HSE06 on r2SCAN geometries run on amorphous InGaZnO4 quenched at 3 K/ps, O atom (bonded to 2 In and 1 Ga; to 3 In and 1 Ga without the defect; 3.92 Å from the defect) at interstitial H (charge -1; as a hydroxyl; nearest metals Ga at 2.4 Å, Ga at 2.4 Å, Zn at 2.5 Å, In at 3.1 Å and In at 3.2 Å) (remark: such values missed their lab check; a learned potential made the glass; metals trap two of the electrons, and in HSE06 such forms are almost never as stable as charge +1; includes a lasting rearrangement of the glass; the sign means little, as η is near 1) finished: quadrupole coupling C_Q of ¹⁷O = 4.65 MHz
r2SCAN meta-GGA run on In-Ga-Zn oxide (amorphous, 1:1:2 metal atomic ratio), O atom (bonded to 1 In and 3 Zn; 2.85 Å from the defect) at an O vacancy holding one H (charge +1; as H on metal; the missing O was bonded to 2 Ga and 1 Zn; nearest metals Ga at 1.7 Å, Ga at 1.9 Å, Zn at 2.0 Å, In at 3.2 Å and Zn at 3.4 Å) (remark: such values missed their lab check; a learned potential made the glass; the sign means little, as η is near 1) finished: quadrupole coupling C_Q of ¹⁷O = -1.84 MHz, field-gradient asymmetry η = 0.90